Simulation summary

Ta–ligand bond scission (Ta((CH3)3CN)(NH3)* → Ta(NH3)* + (CH3)3CN*) on the N termination of ε-TaN(10-11) was studied in rev-vdW-DF2 (remark: the saddle has no imaginary mode on a rigid slab), where its r(Ta···N) of the scissile bond in the transition structure equals 3.07 Å, its net atomic Bader charges summed over the adsorbate in the transition state equals 0.05 e and its zero-point vibrational energy correction to the forward reaction barrier equals -0.02 eV.